{"formula": "Re", "sg": "P63/mmc", "case": "(0001) surface, 17.8 Å slab, relaxed in the 1×1 cell, cut between atomic planes 2.23 Å apart, for the Re atom 2.09 Å below the outermost atom", "xc": "r²SCAN", "remark": "in r2SCAN the structure is unstable, or nearly so, even before it's strained; may depend on the slab's thickness", "atomic displacement along the outward surface normal from the bulk-truncated position [Å]": 0.03, "magnitude of the lateral shift from the unrelaxed bulk position [Å]": 0.00, "Bader charge [e]": 0.07, "nearest-neighbor Re-Re distance [Å]": 2.624}
{"formula": "BP", "sg": "F-43m", "case": "(111) surface, 18.3 Å slab, relaxed in the 1×1 cell, cut between atomic planes 1.96 Å apart, with B outermost on one side and P on the other, on the side cut with B outermost, for the B atom 2.42 Å below the outermost atom", "xc": "r²SCAN", "remark": "may depend on the slab's thickness", "atomic displacement along the outward surface normal from the bulk-truncated position [Å]": -0.02, "magnitude of the lateral shift from the unrelaxed bulk position [Å]": 0.00, "Bader charge [e]": 0.54, "minimum B-P distance [Å]": 1.956, "on-site magnetic moment m [Bohr magnetons]": 0.04}
{"formula": "Ni", "sg": "Fm-3m", "case": "step along [011] on the (100) surface, unreconstructed, one layer high, from the vicinal (11 -1 1) surface with terraces 13.5 Å wide, mean over the Ni atoms with 8 neighbours within 2.94 Å", "xc": "PBEsol", "displacement Δz from the ideal bulk site along the outward normal of the vicinal surface [Å]": -0.04, "average change from bulk in the lengths of bonds to neighboring atoms [%]": -1.0, "centroid of the occupied d-projected DOS with respect to EF [eV]": -1.71, "on-site magnetic moment m [Bohr magnetons]": 0.73}
{"formula": "V2AlC", "sg": "P6_3/mmc, no. 194", "case": "(0001) face, MAX-phase structure, 26.2 Å slab, relaxed in the 1×1 cell, cut between atomic planes 2.15 Å apart, with V outermost on one side and Al on the other, on the side cut with Al outermost, for the outermost Al atom", "xc": "r²SCAN", "remark": "r2SCAN probably overstates the clean faces' magnetism", "atomic displacement along the outward surface normal from the bulk-truncated position [Å]": 0.00, "magnitude of the lateral shift from the unrelaxed bulk position [Å]": 0.00, "Bader charge [e]": -0.16, "minimum Al-V distance [Å]": 2.722, "on-site magnetic moment m [Bohr magnetons]": 0.00}
{"formula": "Cu3Pd", "sg": "Pm-3m", "case": "(100) surface, L12 structure, 18.4 Å slab, relaxed in the 1×1 cell, cut between atomic planes 1.84 Å apart, with Cu outermost on one side and Cu and Pd on the other, on the side cut with Cu outermost, for the Pd atom 1.78 Å below the outermost atom", "xc": "r²SCAN", "atomic displacement along the outward surface normal from the bulk-truncated position [Å]": 0.03, "magnitude of the lateral shift from the unrelaxed bulk position [Å]": 0.00, "Bader charge [e]": -0.37, "minimum Pd-Cu distance [Å]": 2.556}
{"formula": "Si2N2O", "sg": "Cmc21", "case": "(010) surface, sinoite structure, axes c < b < a, 16.5 Å slab, relaxed in the 1×1 cell, cut between atomic planes 1.37 Å apart, with N outermost on both sides, for the outermost O atom", "xc": "r²SCAN", "atomic displacement along the outward surface normal from the bulk-truncated position [Å]": 0.50, "magnitude of the lateral shift from the unrelaxed bulk position [Å]": 0.14, "Bader charge [e]": -1.63, "minimum O-Si distance [Å]": 1.622}
{"formula": "Pt", "sg": "Fm-3m, no. 225", "case": "densely packed step exposing a triangular microfacet (step B) on the (111) facet, unreconstructed monolayer-high step modeled by a (553) vicinal slab with 10.4 Å terraces, site-averaged over Pt having 9 neighbors within a radius of 3.32 Å", "xc": "PBEsol", "displacement Δz from the ideal bulk site along the outward normal of the vicinal surface [Å]": 0.00, "average change from bulk in the lengths of bonds to neighboring atoms [%]": -0.9, "centroid of the occupied d-projected DOS with respect to EF [eV]": -2.83}
{"formula": "Pd2Si", "sg": "P-62m, no. 189", "case": "(10-10) face, Fe2P-type structure, 16.8 Å slab, relaxed in the 1×1 cell, cut between atomic planes 1.49 Å apart, with Pd and Si outermost on one side and Pd on the other, on the side cut with Pd and Si outermost, for the Si atom 0.12 Å below the outermost atom", "xc": "r²SCAN", "remark": "may depend on the slab's thickness; the slab may have begun to change phase, so it may depend on the thickness", "atomic displacement along the outward surface normal from the bulk-truncated position [Å]": -0.08, "magnitude of the lateral shift from the unrelaxed bulk position [Å]": 0.14, "Bader charge [e]": 0.83, "minimum Si-Pd distance [Å]": 2.38}
{"formula": "CoAl", "sg": "Pm-3m", "case": "(211) surface, 16.1 Å slab, relaxed in the 1×1 cell, cut between atomic planes 1.15 Å apart, with Co and Al outermost on both sides, for the outermost Al atom", "xc": "r²SCAN", "atomic displacement along the outward surface normal from the bulk-truncated position [Å]": -0.01, "magnitude of the lateral shift from the unrelaxed bulk position [Å]": 0.07, "Bader charge [e]": 1.41, "minimum Al-Co distance [Å]": 2.404}
{"formula": "W", "sg": "Im-3m", "case": "kink in the step along [1-11] on the (110) surface, unreconstructed, from the vicinal (17 14 -5) surface with kinks 11.8 Å apart and terraces 9.2 Å wide, mean over the W atoms with 8 neighbours within 3.28 Å", "xc": "PBEsol", "displacement Δz from the ideal bulk site along the outward normal of the vicinal surface [Å]": -0.18, "average change from bulk in the lengths of bonds to neighboring atoms [%]": -2.8, "centroid of the occupied d-projected DOS with respect to EF [eV]": -2.27}
{"formula": "WC", "sg": "P-6m2, no. 187", "case": "(01-12) face, WC-type, 16.1 Å thick slab, relaxed (1×1) surface cell, cleaved between atomic layers 0.41 Å apart, opposite faces C- and W-terminated, W atom 1.15 Å below the topmost atom of the C-terminated face", "xc": "r²SCAN", "remark": "r2SCAN probably overstates the clean faces' magnetism", "atomic displacement along the outward surface normal from the bulk-truncated position [Å]": 0.22, "magnitude of the lateral shift from the unrelaxed bulk position [Å]": 0.04, "Bader charge [e]": 1.75, "minimum W-C distance [Å]": 2.169, "on-site magnetic moment m [Bohr magnetons]": 0.02}
{"formula": "BAs", "sg": "F-43m, no. 216", "case": "(110) face, bulk cleaved between layers separated by 1.69 Å, 18.6 Å slab with B and As in each terminating layer, 1×1 in-plane cell, outermost As after relaxation", "xc": "r²SCAN", "atomic displacement along the outward surface normal from the bulk-truncated position [Å]": 0.17, "magnitude of the lateral shift from the unrelaxed bulk position [Å]": 0.09, "Bader charge [e]": -0.14, "minimum As-B distance [Å]": 2.037}
{"formula": "TiSi", "sg": "Pnma", "case": "(001) surface, FeB-type structure, axes b < c < a, 20.0 Å slab, relaxed in the 1×1 cell, cut between atomic planes 1.28 Å apart, with Ti outermost on both sides, for the Ti atom 1.19 Å below the outermost atom", "xc": "r²SCAN", "atomic displacement along the outward surface normal from the bulk-truncated position [Å]": -0.04, "magnitude of the lateral shift from the unrelaxed bulk position [Å]": 0.02, "Bader charge [e]": 1.23, "minimum Ti-Si distance [Å]": 2.54}
{"formula": "RuAl", "sg": "Pm-3m, no. 221", "case": "kink in the [1-11]-oriented step on the (110) surface, unreconstructed vicinal (10 7 -2), kink separation 12.0 Å, terrace width 8.9 Å, kink Al excess of −0.5 atoms relative to crystal and terraces, Ru atom of coordination 7 (neighbours within 3.09 Å)", "xc": "PBEsol", "displacement Δz from the ideal bulk site along the outward normal of the vicinal surface [Å]": -0.27, "average change from bulk in the lengths of bonds to neighboring atoms [%]": -4.0, "centroid of the occupied d-projected DOS with respect to EF [eV]": -1.98}
{"formula": "CuBe", "sg": "Pm-3m, no. 221", "case": "(100) face, 16.0 Å slab, relaxed (1×1) cell, cleaved between planes 1.34 Å apart, Cu- and Be-terminated faces, Be atom 2.49 Å below the topmost atom of the Be-terminated face", "xc": "r²SCAN", "atomic displacement along the outward surface normal from the bulk-truncated position [Å]": -0.01, "magnitude of the lateral shift from the unrelaxed bulk position [Å]": 0.00, "Bader charge [e]": 1.42, "minimum Be-Cu distance [Å]": 2.314}
{"formula": "NiAl", "sg": "Pm-3m, no. 221", "case": "(210) face, 15.4 Å slab cleaved between layers 0.64 Å apart to expose Ni and Al on opposite faces, positions optimized in the 1×1 cell, nickel lying 1.14 Å below the highest atom of the nickel face", "xc": "r²SCAN", "remark": "r2SCAN probably overstates the clean faces' magnetism", "atomic displacement along the outward surface normal from the bulk-truncated position [Å]": -0.02, "magnitude of the lateral shift from the unrelaxed bulk position [Å]": 0.05, "Bader charge [e]": -1.54, "minimum Ni-Al distance [Å]": 2.428}
{"formula": "Cu3Sn", "sg": "Pmmn", "case": "(010) surface, D0a structure, axes b < c < a, 17.1 Å slab, relaxed in the 1×1 cell, cut between atomic planes 2.14 Å apart, with Cu and Sn outermost on both sides, for the outermost Sn atom", "xc": "r²SCAN", "atomic displacement along the outward surface normal from the bulk-truncated position [Å]": 0.27, "magnitude of the lateral shift from the unrelaxed bulk position [Å]": 0.02, "Bader charge [e]": 0.14, "minimum Sn-Cu distance [Å]": 2.744}
{"formula": "VAl3", "sg": "I4/mmm", "case": "(100) surface, D022 structure, 16.8 Å slab, relaxed in the 1×1 cell, cut between atomic planes 1.87 Å apart, with V and Al outermost on both sides, for the Al atom 1.93 Å below the outermost atom", "xc": "r²SCAN", "remark": "r2SCAN probably overstates the clean faces' magnetism", "atomic displacement along the outward surface normal from the bulk-truncated position [Å]": 0.03, "magnitude of the lateral shift from the unrelaxed bulk position [Å]": 0.02, "Bader charge [e]": -0.01, "nearest-neighbor Al-Al distance [Å]": 2.66, "on-site magnetic moment m [Bohr magnetons]": 0.02}
{"formula": "CuAl2", "sg": "I4/mcm, no. 140", "case": "(101) face, C16 structure, 18.7 Å slab, Al-terminated on both sides, cleaved at the 1.20 Å interlayer spacing, relaxed in a 1×1 cell, topmost Al atom", "xc": "r²SCAN", "atomic displacement along the outward surface normal from the bulk-truncated position [Å]": -0.14, "magnitude of the lateral shift from the unrelaxed bulk position [Å]": 0.55, "Bader charge [e]": 1.00, "minimum Al-Cu distance [Å]": 2.436}
{"formula": "TiN", "sg": "Fm-3m, no. 225", "case": "A step, running along a close-packed direction and exposing a square microfacet, on Ti-terminated (111) terraces, unreconstructed single-layer step, vicinal (335) surface, terrace width 9.5 Å, most stable edge termination in PBEsol at mid-range chemical potentials, lowest-coordinated atom 3-fold N, excess of 1.3 N atoms per period relative to bulk plus terraces, for the 3-fold coordinated N atom (cutoff 2.53 Å)", "xc": "PBEsol", "displacement Δz from the ideal bulk site along the outward normal of the vicinal surface [Å]": -0.18, "average change from bulk in the lengths of bonds to neighboring atoms [%]": -9.0}
{"formula": "NiSi2", "case": "open ledge with line direction [11-2] on the (111)-oriented surface, fluorite type, unreconstructed, terraces terminated by a complete Si-Ni-Si triple layer, single-layer step, from the vicinal (597) surface with 13.3 Å terraces, lowest-energy edge termination in PBEsol at mid-range chemical potentials, least-coordinated atom Si with 5 neighbours, stoichiometric, averaged over Si atoms with 7 neighbours within 2.80 Å", "xc": "PBEsol", "displacement Δz from the ideal bulk site along the outward normal of the vicinal surface [Å]": 0.00, "average change from bulk in the lengths of bonds to neighboring atoms [%]": -0.8}
{"formula": "C", "sg": "Fd-3m, no. 227", "case": "(311) face, 18.2 Å slab model cut between planes separated by 0.80 Å, positions optimized in a (1×1) cell, carbon site 0.30 Å deeper than the outermost atom", "xc": "r²SCAN", "atomic displacement along the outward surface normal from the bulk-truncated position [Å]": -0.14, "magnitude of the lateral shift from the unrelaxed bulk position [Å]": 0.10, "Bader charge [e]": -0.13, "nearest-neighbor C-C distance [Å]": 1.341}
{"formula": "TiB2", "sg": "P6/mmm", "case": "(11-20) surface, AlB2-type structure, 16.6 Å slab, relaxed in the 1×1 cell, cut between atomic planes 1.51 Å apart, with Ti and B outermost on both sides, for the B atom 1.50 Å below the outermost atom", "xc": "r²SCAN", "atomic displacement along the outward surface normal from the bulk-truncated position [Å]": 0.03, "magnitude of the lateral shift from the unrelaxed bulk position [Å]": 0.01, "Bader charge [e]": -0.75, "nearest-neighbor B-B distance [Å]": 1.719}
{"formula": "AlSb", "sg": "F-43m, no. 216", "case": "(110) face, Al site 0.79 Å under the highest surface atom, optimized 1×1 slab, 19.7 Å thick, cut between layers with spacing d = 2.18 Å, Al + Sb termination at both top and bottom", "xc": "r²SCAN", "atomic displacement along the outward surface normal from the bulk-truncated position [Å]": -0.54, "magnitude of the lateral shift from the unrelaxed bulk position [Å]": 0.47, "Bader charge [e]": 1.56, "minimum Al-Sb distance [Å]": 2.642}